Relaxed structures from a DFT study of the reaction O-Ni(acac)* + N2H4 → O-Ni(NHNH2)* + Hacac (co-reactant's ligand exchange; following O-H* + Ni(acac)2 → O-Ni(acac)* + Hacac; the grafted Ni is bonded to one O and one OH of the surface) on α-cristobalite SiO2(101) with 4.9 single silanols per nm²

They can include metastable forms and reference structures, such as a clean host or a free molecule. Learned potentials proposed many of the starting structures, and made any amorphous part.

A slab (H18N2NiO64Si32), relaxed in r2SCAN+rVV10 with the first 40 atoms held:
117
Lattice="12.8567 0 0 -2.0524 12.6918 0 0 0 27.5" pbc="T T F"
H 7.08 2.814 6
H 3.353 5.987 6
H -0.375 9.16 6
H 8.755 12.333 6
H 1.73 0.184 6.474
H 10.859 3.357 6.474
H 7.132 6.53 6.474
H 3.405 9.703 6.474
O 5.86 1.102 7.332
O 2.133 4.275 7.332
O 11.262 7.448 7.332
O 7.535 10.621 7.332
Si 6.589 2.542 7.355
Si 2.862 5.715 7.355
Si -0.866 8.888 7.355
Si 8.264 12.061 7.355
Si 2.254 0.294 7.843
O 9.266 0.518 7.774
Si 11.383 3.467 7.843
O 5.539 3.691 7.774
Si 7.656 6.64 7.843
O 1.812 6.864 7.774
Si 3.929 9.813 7.843
O 10.942 10.037 7.774
O 0 2.816 7.898
O 9.129 5.989 7.898
O 5.402 9.162 7.898
O 1.675 12.335 7.898
Si 5.232 0.017 8.345
O 2.383 1.84 8.29
Si 1.505 3.19 8.345
O 11.512 5.013 8.29
Si 10.634 6.363 8.345
O 7.785 8.186 8.29
Si 6.907 9.536 8.345
O 4.058 11.358 8.29
O 7.806 2.577 8.414
O 4.078 5.75 8.414
O 0.351 8.923 8.414
O 9.48 12.096 8.414
Si 9.106 1.718 8.856
O 10.406 2.675 8.867
Si 5.377 4.893 8.86
O 6.681 5.847 8.864
Si 1.648 8.063 8.852
O 2.954 9.017 8.862
Si 10.784 11.237 8.859
O -0.778 12.201 8.861
O 5.19 0.682 9.817
O 1.512 3.867 9.801
O 10.643 7 9.827
O 6.96 10.186 9.816
O 1.446 7.461 10.335
O 8.926 1.142 10.362
O 5.198 4.354 10.378
O 10.633 10.661 10.361
O 0.073 2.211 11.235
Si 0.834 3.642 11.237
O 5.471 8.523 11.199
Si 6.266 9.932 11.238
Si 4.546 0.472 11.285
O 9.179 5.367 11.274
Si 9.969 6.784 11.27
O 1.739 11.746 11.334
O 5.232 11.143 11.53
O -0.206 4.837 11.558
O 8.96 8.003 11.594
O 3.563 1.689 11.683
Si 9.401 1.358 11.899
Si 5.644 4.576 11.922
Si 1.914 7.72 11.865
Si -1.747 10.893 11.901
O 3.389 7.098 12.111
O 10.88 0.794 12.174
O 7.111 3.967 12.205
O 2.056 9.28 12.185
O -0.292 10.295 12.209
O -1.664 12.471 12.236
O 5.808 0.535 12.32
O 9.46 2.923 12.277
O 2.006 3.722 12.339
O 5.769 6.144 12.307
Si 12.438 1.164 12.38
Si 8.666 4.322 12.409
O 11.123 6.813 12.405
Si 4.919 7.515 12.351
O 7.4 9.974 12.389
Si 1.273 10.677 12.498
Si 5.011 12.281 12.644
Si -0.405 5.944 12.727
Si 8.744 9.133 12.738
O 8.366 0.52 12.845
Si 3.286 2.843 12.796
O 0.867 6.933 12.824
O 10.008 10.131 12.825
O 4.591 3.806 12.881
O -0.158 1.85 13.835
O 5.112 8.291 13.786
O 8.934 4.976 13.88
O 1.608 11.203 13.942
H 4.663 10.5 14.01
O 4.579 11.469 14.039
H 0.775 1.885 14.111
O -0.75 5.192 14.135
H 6.013 8.27 14.137
O 2.806 2.264 14.218
H 9.862 4.98 14.158
O 8.392 8.42 14.162
H -0.36 4.322 14.275
H 8.795 7.564 14.338
H 3.296 1.65 14.832
Ni 2.886 12.144 14.85
N 4.019 0.594 15.917
H 5.774 1.611 15.872
N 5.409 0.703 16.144
H 3.601 0.086 16.697
H 5.749 0.42 17.058

A slab (H18N2NiO64Si32, net moment 2 μB), relaxed in r2SCAN+rVV10 with the first 40 atoms held:
117
Lattice="12.8567 0 0 -2.0524 12.6918 0 0 0 27.5" pbc="T T F"
H 7.08 2.814 6
H 3.353 5.987 6
H -0.375 9.16 6
H 8.755 12.333 6
H 1.73 0.184 6.474
H 10.859 3.357 6.474
H 7.132 6.53 6.474
H 3.405 9.703 6.474
O 5.86 1.102 7.332
O 2.133 4.275 7.332
O 11.262 7.448 7.332
O 7.535 10.621 7.332
Si 6.589 2.542 7.355
Si 2.862 5.715 7.355
Si -0.866 8.888 7.355
Si 8.264 12.061 7.355
Si 2.254 0.294 7.843
O 9.266 0.518 7.774
Si 11.383 3.467 7.843
O 5.539 3.691 7.774
Si 7.656 6.64 7.843
O 1.812 6.864 7.774
Si 3.929 9.813 7.843
O 10.942 10.037 7.774
O 0 2.816 7.898
O 9.129 5.989 7.898
O 5.402 9.162 7.898
O 1.675 12.335 7.898
Si 5.232 0.017 8.345
O 2.383 1.84 8.29
Si 1.505 3.19 8.345
O 11.512 5.013 8.29
Si 10.634 6.363 8.345
O 7.785 8.186 8.29
Si 6.907 9.536 8.345
O 4.058 11.358 8.29
O 7.806 2.577 8.414
O 4.078 5.75 8.414
O 0.351 8.923 8.414
O 9.48 12.096 8.414
Si 9.107 1.718 8.853
O 10.406 2.676 8.866
Si 5.377 4.892 8.858
O 6.681 5.847 8.864
Si 1.649 8.064 8.854
O 2.955 9.018 8.862
Si 10.783 11.237 8.857
O -0.778 12.199 8.862
O 5.194 0.703 9.804
O 1.525 3.85 9.811
O 10.653 6.997 9.827
O 6.939 10.181 9.823
O 1.454 7.478 10.344
O 8.927 1.137 10.356
O 5.2 4.337 10.372
O 10.612 10.658 10.355
O 0.088 2.185 11.241
O 5.509 8.489 11.224
O 1.75 11.7 11.245
Si 4.548 0.434 11.257
Si 0.859 3.61 11.253
O 9.195 5.352 11.265
Si 9.989 6.767 11.273
Si 6.287 9.906 11.264
O -0.171 4.81 11.584
O 8.979 7.98 11.606
O 5.249 11.095 11.621
O 3.561 1.631 11.705
Si 9.421 1.353 11.885
Si 5.665 4.542 11.912
Si 1.932 7.716 11.876
Si -1.742 10.87 11.888
O 10.892 0.763 12.148
O 3.407 7.088 12.107
O -0.282 10.259 12.146
O 7.135 3.931 12.183
O 2.074 9.272 12.23
O -1.646 12.444 12.24
O 5.807 0.469 12.289
O 9.503 2.917 12.261
O 5.777 6.102 12.314
Si 12.448 1.132 12.378
O 2.029 3.662 12.362
Si 8.689 4.303 12.396
O 11.145 6.787 12.404
Si 4.94 7.482 12.37
O 7.44 9.957 12.394
Si 1.268 10.674 12.444
Si -0.381 5.927 12.741
Si 5.038 12.279 12.687
O 8.375 0.546 12.841
Si 3.314 2.792 12.82
O 0.888 6.921 12.83
Si 8.772 9.109 12.753
O 10.04 10.101 12.833
O 4.633 3.746 12.878
O -0.168 1.808 13.84
O 5.128 8.226 13.815
O 8.935 4.949 13.873
O 1.581 11.314 13.85
H 0.743 1.777 14.172
H 9.857 4.948 14.169
O -0.731 5.193 14.155
H 6.028 8.213 14.168
O 8.416 8.403 14.177
H 4.647 10.626 14.18
O 4.628 11.595 14.152
O 2.901 2.213 14.262
H -0.317 4.339 14.324
H 8.841 7.563 14.379
Ni 2.766 12.501 14.626
H 5.734 2.475 14.71
H 3.503 1.874 14.999
N 5.835 1.55 15.123
H 6.728 1.464 15.595
N 4.701 1.156 15.923
H 4.91 1.214 16.914

A slab (H18N2NiO64Si32), relaxed in r2SCAN+rVV10 with the first 40 atoms held:
117
Lattice="12.8567 0 0 -2.0524 12.6918 0 0 0 27.5" pbc="T T F"
H 7.08 2.814 6
H 3.353 5.987 6
H -0.375 9.16 6
H 8.755 12.333 6
H 1.73 0.184 6.474
H 10.859 3.357 6.474
H 7.132 6.53 6.474
H 3.405 9.703 6.474
O 5.86 1.102 7.332
O 2.133 4.275 7.332
O 11.262 7.448 7.332
O 7.535 10.621 7.332
Si 6.589 2.542 7.355
Si 2.862 5.715 7.355
Si -0.866 8.888 7.355
Si 8.264 12.061 7.355
Si 2.254 0.294 7.843
O 9.266 0.518 7.774
Si 11.383 3.467 7.843
O 5.539 3.691 7.774
Si 7.656 6.64 7.843
O 1.812 6.864 7.774
Si 3.929 9.813 7.843
O 10.942 10.037 7.774
O 0 2.816 7.898
O 9.129 5.989 7.898
O 5.402 9.162 7.898
O 1.675 12.335 7.898
Si 5.232 0.017 8.345
O 2.383 1.84 8.29
Si 1.505 3.19 8.345
O 11.512 5.013 8.29
Si 10.634 6.363 8.345
O 7.785 8.186 8.29
Si 6.907 9.536 8.345
O 4.058 11.358 8.29
O 7.806 2.577 8.414
O 4.078 5.75 8.414
O 0.351 8.923 8.414
O 9.48 12.096 8.414
Si 10.777 11.239 8.837
Si 9.106 1.717 8.856
O 10.407 2.675 8.864
Si 5.377 4.892 8.857
O 6.68 5.847 8.864
Si 1.649 8.066 8.854
O 2.955 9.017 8.864
O -0.775 12.191 8.867
O 5.27 0.651 9.826
O 1.544 3.84 9.821
O 10.635 7.001 9.83
O 6.947 10.16 9.832
O 10.537 10.643 10.314
O 8.937 1.129 10.354
O 5.189 4.329 10.362
O 1.438 7.506 10.354
O 0.116 2.17 11.235
Si 4.646 0.396 11.287
Si 0.898 3.587 11.271
O 9.248 5.332 11.297
Si 10.019 6.753 11.299
O 5.519 8.513 11.296
Si 6.314 9.922 11.292
O 1.853 11.657 11.303
O 3.608 1.589 11.62
O -0.12 4.783 11.631
O 5.305 11.135 11.631
O 9.006 7.954 11.687
Si -1.71 10.851 11.791
Si 9.449 1.328 11.88
Si 5.687 4.51 11.896
Si 1.968 7.69 11.875
O -0.252 10.184 11.886
O 3.437 7.042 12.025
O 10.93 0.714 12.097
O 7.162 3.889 12.096
O -1.571 12.418 12.163
Si 12.479 1.086 12.333
O 9.551 2.893 12.253
O 5.799 6.067 12.312
O 2.109 9.239 12.306
O 5.828 0.453 12.392
O 2.062 3.588 12.394
Si 8.702 4.261 12.394
O 11.212 6.791 12.388
Si 4.96 7.442 12.383
O 7.49 9.937 12.408
Si 1.241 10.61 12.39
Si 3.376 2.717 12.757
O 4.65 3.707 12.848
Si -0.339 5.921 12.764
Si 8.841 9.134 12.782
O 10.119 10.13 12.822
Si 5.082 12.265 12.772
O 8.433 0.531 12.857
O 0.943 6.899 12.85
O -0.155 1.675 13.836
O 8.851 4.884 13.884
O 5.172 8.036 13.881
O 1.306 11.237 13.871
H 4.955 8.96 14.049
H 0.759 1.688 14.154
O 3.011 1.995 14.174
H 9.749 5 14.217
O -0.698 5.236 14.197
O 4.817 11.526 14.2
H 3.388 1.122 14.334
O 8.801 8.592 14.317
H -0.271 4.404 14.418
H 3.895 11.525 14.484
H 8.084 8.002 14.566
Ni -0.177 10.968 14.841
H 10.506 11.845 14.828
H 10.545 9.698 15.211
N -1.687 11.648 15.584
N -1.639 10.273 15.725
H -1.494 9.972 16.683

A slab (H18N2NiO64Si32, net moment 2 μB), relaxed in r2SCAN+rVV10 with the first 40 atoms held:
117
Lattice="12.8567 0 0 -2.0524 12.6918 0 0 0 27.5" pbc="T T F"
H 7.08 2.814 6
H 3.353 5.987 6
H -0.375 9.16 6
H 8.755 12.333 6
H 1.73 0.184 6.474
H 10.859 3.357 6.474
H 7.132 6.53 6.474
H 3.405 9.703 6.474
O 5.86 1.102 7.332
O 2.133 4.275 7.332
O 11.262 7.448 7.332
O 7.535 10.621 7.332
Si 6.589 2.542 7.355
Si 2.862 5.715 7.355
Si -0.866 8.888 7.355
Si 8.264 12.061 7.355
Si 2.254 0.294 7.843
O 9.266 0.518 7.774
Si 11.383 3.467 7.843
O 5.539 3.691 7.774
Si 7.656 6.64 7.843
O 1.812 6.864 7.774
Si 3.929 9.813 7.843
O 10.942 10.037 7.774
O 0 2.816 7.898
O 9.129 5.989 7.898
O 5.402 9.162 7.898
O 1.675 12.335 7.898
Si 5.232 0.017 8.345
O 2.383 1.84 8.29
Si 1.505 3.19 8.345
O 11.512 5.013 8.29
Si 10.634 6.363 8.345
O 7.785 8.186 8.29
Si 6.907 9.536 8.345
O 4.058 11.358 8.29
O 7.806 2.577 8.414
O 4.078 5.75 8.414
O 0.351 8.923 8.414
O 9.48 12.096 8.414
Si 10.779 11.239 8.841
Si 9.106 1.717 8.856
O 10.407 2.674 8.864
Si 5.378 4.893 8.854
O 6.68 5.848 8.864
Si 1.649 8.066 8.854
O 2.954 9.017 8.863
O -0.775 12.194 8.865
O 5.262 0.655 9.825
O 1.534 3.829 9.827
O 10.636 7.003 9.828
O 6.941 10.165 9.829
O 10.569 10.642 10.324
O 8.932 1.132 10.354
O 5.187 4.329 10.356
O 1.436 7.508 10.354
Si 4.615 0.404 11.277
O 0.075 2.184 11.255
Si 0.873 3.591 11.274
O 9.231 5.347 11.296
Si 10.003 6.769 11.292
O 5.482 8.534 11.285
Si 6.29 9.937 11.282
O 1.812 11.667 11.274
O 3.589 1.608 11.608
O -0.131 4.804 11.619
O 5.286 11.159 11.606
O 8.989 7.976 11.655
Si -1.734 10.865 11.823
Si 9.425 1.339 11.885
Si 5.68 4.526 11.888
Si 1.955 7.698 11.877
O 3.421 7.048 12.043
O -0.277 10.209 12.011
O 10.899 0.719 12.124
O 7.15 3.901 12.103
O 9.536 2.906 12.249
O -1.598 12.435 12.176
O 5.793 6.086 12.291
O 2.099 9.251 12.295
O 5.786 0.449 12.394
Si 12.447 1.097 12.358
O 2.032 3.587 12.404
Si 8.69 4.277 12.395
O 11.191 6.806 12.388
Si 4.948 7.457 12.378
O 7.456 9.945 12.404
Si 1.249 10.63 12.398
Si 3.364 2.738 12.747
O 4.633 3.733 12.834
Si -0.359 5.935 12.759
O 0.922 6.915 12.85
Si 8.805 9.134 12.773
O 10.076 10.139 12.826
Si 5.052 12.273 12.761
O 8.39 0.555 12.853
O -0.184 1.698 13.856
O 8.84 4.897 13.885
O 5.179 8.046 13.875
O 1.388 11.297 13.852
H 4.987 8.974 14.046
H 0.727 1.671 14.182
O 3.033 2.018 14.175
H 9.737 5.037 14.212
O -0.717 5.237 14.185
O 4.79 11.52 14.182
O 8.743 8.55 14.286
H 3.547 1.229 14.377
H -0.303 4.393 14.39
H 3.86 11.48 14.434
H 8.02 7.956 14.509
H 10.673 9.718 15.017
Ni -0.019 11.388 14.97
H 10.352 11.949 15.503
N -1.517 10.149 15.653
N -1.596 11.571 15.751
H -1.517 9.697 16.56
